DFT results

TiCl4 adsorbed on 4H-SiC(0001), with one OH on each top Si atom, coverage 1.02 per nm², intact
functional: rev-vdW-DF2//r2SCAN+rVV10
remark: not checked against measurements; an idealized termination
E_slab+ads − E_slab − E_ads,free: -0.34 eV

monoclinic hafnium oxide (P21/c), C_O–Sc_Hf pair, charge +2, at a 3-fold site of O, C1 symmetry, local vibrational mode: the highest of 2, mainly a stretch of O-C
functional: PBEsol at r2SCAN's lattice
remark: its lab check passed, but had no case like this
wave number within the harmonic approximation: 1080 cm⁻¹